compound & space group & functional & remark & electron band mass [m_0] \\
\hline
HfTeSe2S2 & P-1 & DFT (LDA) & doubtful & 0.13 \\